Calculated properties

Pt2Au2Cu3 (P-1, No. 2) by LDA => density of states N(E) averaged over approximately EF ± 0.4 eV 0.436 states/eV per atom
Y6AsN2S2 (C2/m, No. 12) by MS-B86bl => density of states N(E) averaged over approximately EF ± 0.4 eV 0.366 states/eV per atom
La2Te5 (P21/m), Cl substituting for Te (site 5 of 5), 1 in 20 by r2SCAN+D4 => density of states N(E) averaged over approximately EF ± 0.4 eV 0.252 states/eV per atom
Ni4Ag3 (I4/mmm, No. 139) by PBEsol => density of states N(E) averaged over approximately EF ± 0.4 eV 1.112 states/eV per atom, spin polarisation in the vicinity of the Fermi level -57.91 %, highest spin moment of any atom 0.580 Bohr magnetons
BaCuSn (P6_3/mmc, No. 194), Ni-on-Cu substitution, 1 in every 8 substituted by r2SCAN => density of states N(E) averaged over approximately EF ± 0.4 eV 0.714 states/eV per atom
YScIr (P31m, No. 157), Hf-on-Y substitution, 1 in every 9 substituted by HSE06 => density of states N(E) averaged over approximately EF ± 0.4 eV 0.765 states/eV per atom
D022 NbPd3 (I4/mmm, No. 139), Ga-on-Nb substitution, 1 in every 9 substituted by r2SCAN => density of states N(E) averaged over approximately EF ± 0.4 eV 0.461 states/eV per atom
HfNi3Zn2 (P-3m1, No. 164), Cd-on-Zn substitution (next to 3 Hf, 8 Ni and 3 Zn), 1 in every 12 substituted by LDA => density of states N(E) averaged over approximately EF ± 0.4 eV 0.597 states/eV per atom
Al3BN2P2 (P3m1, No. 156), neutral interstitial H atom, 32-atom supercell by HSE06 => density of states N(E) averaged over approximately EF ± 0.4 eV 0.045 states/eV per atom
Ag5In2Sn (Pmmm, No. 47), Zn-on-In substitution, doped with 12.5% zinc by HSE06 => density of states N(E) averaged over approximately EF ± 0.4 eV 0.262 states/eV per atom
Pt2In3 (P-3m1, No. 164), Ni-on-In substitution (11-fold site), 1 in every 18 substituted by r2SCAN => density of states N(E) averaged over approximately EF ± 0.4 eV 0.328 states/eV per atom
CuF3 (Im-3), Cd substituting for Cu, 1 in 8 by LDA => density of states N(E) averaged over approximately EF ± 0.4 eV 0.479 states/eV per atom
Co2Ni3Pt5Cu6 (P1, No. 1) by LDA => density of states N(E) averaged over approximately EF ± 0.4 eV 1.100 states/eV per atom, spin polarisation in the vicinity of the Fermi level -33.16 %, highest spin moment of any atom 1.696 Bohr magnetons
Ti4Si2CdSb5 (Cm, No. 8), long dopant–dopant distance by LDA => density of states N(E) averaged over approximately EF ± 0.4 eV 0.595 states/eV per atom
ZrNbSn (I4/mmm), Pb substituting for Sn, 1 in 10 by r2SCAN+rVV10 => density of states N(E) averaged over approximately EF ± 0.4 eV 0.553 states/eV per atom
Ca2Cu3ZnGe4 (P-4m2, No. 115), neutral Cu vacancy defect (5-fold site), 30-atom supercell by r2SCAN => density of states N(E) averaged over approximately EF ± 0.4 eV 0.331 states/eV per atom
Fe4CoGe2 (R-3m), neutral Ge vacancy, 28-atom cell by r2SCAN+rVV10 => density of states N(E) averaged over approximately EF ± 0.4 eV 0.671 states/eV per atom, spin polarisation in the vicinity of the Fermi level -44.29 %, highest spin moment of any atom 2.885 Bohr magnetons
HfTaNbC3 (P3m1, No. 156), B-on-C substitution (site 5 of 6), 1 in every 24 substituted by OFR2 => density of states N(E) averaged over approximately EF ± 0.4 eV 0.382 states/eV per atom
Cu3AsS4 (P-43m, No. 215) by LDA => density of states N(E) averaged over approximately EF ± 0.4 eV 0.403 states/eV per atom
L12 Pt3Al, Pd-on-Al substitution, 1 in every 8 substituted by vdW-DF3-opt2 => density of states N(E) averaged over approximately EF ± 0.4 eV 0.762 states/eV per atom
PtIn5 (P2_1/m, No. 11), (100) surface plane, 4.2 Å thick by PBEsol => density of states N(E) averaged over approximately EF ± 0.4 eV 0.621 states/eV per atom
AgHgF6 (P-1, No. 2), neutral Hg interstitial, 32-atom supercell by HSE06 (remark: doubtful: the average over energy may be far from the value at the Fermi level itself, and can even change the other way) => density of states N(E) averaged over approximately EF ± 0.4 eV 0.160 states/eV per atom
Zr2Zn3Ga3 (Pmmm, No. 47) by SG4 => density of states N(E) averaged over approximately EF ± 0.4 eV 0.264 states/eV per atom
Pd6Ag5Sn (P2/m, No. 10), neutral Pd vacancy defect (next to 6 Ag, 4 Pd and 2 Sn), 24-atom supercell by PBEsol => density of states N(E) averaged over approximately EF ± 0.4 eV 0.323 states/eV per atom